Computed values

Compound  Space group  Theory  Result  experimental value
NaEuS2  R-3m  r2SCAN+rVV10  modulus of elasticity in shear 27.8 GPa; E-modulus 69 GPa  -
α-NaMnO2  C2/m  r2SCAN+U+rVV10  crystallographic density D_x 4.29 g cm⁻³; E_hull (compound itself excluded from the hull) -62 meV per atom  NaMnO2 (β, Pmmn): density 4.2 g/cm³
ZrTiAl  P63/mmc  r2SCAN meta-GGA  ΔE_f -0.36 eV atom⁻¹  -
NHCl4  Cm  r2SCAN+D4  net magnetization 0.00 μB/atom  -
LiFeO2  Pnma  r2SCAN+U  cell volume per atom 9.0 A^3/atom  -
Li3In2GaSn3  Imm2  r2SCAN meta-GGA  net magnetization 0.00 μB/atom  -
TaIr3  P63/mmc  DFT (PBE)  crystallographic density D_x 20.84 g cm⁻³; E_hull (compound itself excluded from the hull) 12 meV per atom; atomization energy per atom 8.21 eV atom⁻¹; electronic DOS g(E_F) 0.37 per eV per atom  TaIr3 (Pm-3m): density 20.6 g/cm³ (approximate)
Rb4Pb2Hf3O7  P-1  r2SCAN+rVV10  ΔE_f -2.53 eV atom⁻¹  -
YZn3N3  P6_3/mmc  HSE06 hybrid DFT  ΔE_f -0.50 eV atom⁻¹  -
Y2Pt3Zn  R-3m  r2SCAN meta-GGA  ΔE_f -1.09 eV atom⁻¹  -
KAg2SiTe4  I-42m  r2SCAN meta-GGA  cell volume per atom 31.4 A^3/atom  -
Mg3Ag4Sn  Im-3m  DFT (PBE)  crystallographic density D_x 6.66 g cm⁻³; E_hull (compound itself excluded from the hull) 32 meV per atom; atomization energy per atom 2.39 eV atom⁻¹; electronic DOS g(E_F) 0.29 per eV per atom  -